Computed values

With GGA-PBEsol, we obtain for wurtzite InP [P6_3mc] a lowest optical phonon at the zone centre (negative if imaginary) of 50.94 cm⁻¹. With GGA-PBEsol, we obtain for intermetallic CaMg2Bi2 [P-3m1] ([1-100] axis strained uniaxially by -1%) a lowest optical phonon at the zone centre (negative if imaginary) of 55.98 cm⁻¹.